Simulation summary

When orthorhombic VNi₅ in Cmmm is calculated with DFT-r2SCAN, the DOS within ~0.2 eV of E_F is 1.052 states/eV per atom.
When WNi4 in I4/m (-1.5% biaxial strain in the (110) plane) is calculated with DFT-r2SCAN, the DOS within ~0.2 eV of E_F is 0.832 states/eV per atom, the E(ε) − E(0) is 6.445 meV atom⁻¹ and the average in-plane stress (tensile positive) is -6.055 GPa.
When tetragonal Sr₂Zn₃Al₅ in P4̄m2 (biaxially strained by -3% in the (110) plane) is calculated with LAK (remark: doubtful), the DOS within ~0.2 eV of E_F is 0.313 states/eV per atom.
When WMoNi2 in P4/mmm (on the lattice of WMoRu2) is calculated with DFT-PBEsol, the DOS within ~0.2 eV of E_F is 1.103 states/eV per atom, the ⟨v_F⟩ is 3.282 10⁵ m/s, the Voigt–Reuss–Hill shear modulus is 74.85 GPa, the Young's modulus (Voigt–Reuss–Hill average) is 193.0 GPa, the stiffness matrix element C11 is 287.3 GPa and the stiffness matrix element C12 is 72.55 GPa.
We ran LDA (VWN) on cubic Nb₆MnMg in Pm3̄ (uniaxial strain ∥ [111]: -2.4%, transverse dimensions constant) and found that its DOS within ~0.2 eV of E_F is 0.737 states/eV per atom.
We ran DFT-PBEsol on Sc2C in P-3m1 (at 8 GPa) and found that its DOS within ~0.2 eV of E_F is 0.847 states/eV per atom and its ⟨v_F⟩ is 2.049 10⁵ m/s.
We ran MS-B86bl on tetragonal Ti₂Ge in I4/mcm and found that its DOS within ~0.2 eV of E_F is 0.492 states/eV per atom.
We ran HLE17 on rhombohedral Mo₂O₃ in R3̄c (uniaxial [112̄0] strain of +2%) and found that its DOS within ~0.2 eV of E_F is 0.163 states/eV per atom.